Calculated properties

Calculations on 1T-TiSe₂ [P3̄m1] (uniaxial strain ε = +1.5% along [11̄00]) with LDA yield a DOS within ~0.2 eV of EF of 0.343 states/eV per atom and an average Fermi velocity of 3.477 10⁵ m/s.
With PBEsol, we obtain for orthorhombic K₂SI₃Br₃ [Fmm2] (ε_biax = +1.6% in the (001) plane) an electron band mass of 0.22 m_e.